1. loss of one O atom from adsorbed RuO3 to the Ru(10-11) surface, leaving RuO2* and O*: RPBE//rev-vdW-DF2 (remark: the top lies below the separated reactants or products) reaction barrier measured from the adsorbed reactant -0.01 eV, transition-state energy relative to the gas-phase reactant -3.99 eV